Simulation summary

We ran transition-state theory on rev-vdW-DF2//r2SCAN+rVV10 on the reaction O-H* + Hf(MeCp)2Me2 → O-Hf(MeCp)Me2* + MeCpH (Hf(MeCp)2Me2 = dimethylbis(methylcyclopentadienyl)hafnium) on a-HfO2 with a surface OH coverage of 6.7 per nm² (at a gas pressure of 10 Pa, in a 1.19 nm² simulation cell) (remark: this method missed its lab check on sticking probabilities; a lower path may exist; crowded by its periodic images; one patch of a glass that a learned potential made; with estimated vibrations) and found that its base-10 logarithm of the per-site net rate in s⁻¹ at 150 °C, assuming no competing reactions is -4.4, its base-10 logarithm of the per-site net rate in s⁻¹ at 250 °C, assuming no competing reactions is -4.1, its base-10 logarithm of the per-site net rate in s⁻¹ at 350 °C, assuming no competing reactions is -3.8 and its base-10 logarithm of the per-site net rate in s⁻¹ at 450 °C, assuming no competing reactions is -3.6.